First-principles data

Formula  System  Method  Remark  Segregation energy from a substitutional site in bulk Ru (negative if bound) (most stable site) [eV]
Mn atom at the [1-100]-axis symmetric tilt grain boundary on the (11-23) plane of hcp Ru  solute coverage of one atom per 0.83 nm²  PBEsol  the same calculation in r2SCAN missed its lab check  -0.20